InGa2Te3, ultrathin sheet; PET-OMat-S+D3(BJ) (machine-learned potential) (remark: doubtful: the cell and its end members may not have kept one structure); mixing energy relative to isostructural GaTe and InTe sheets: 5.803 meV/atom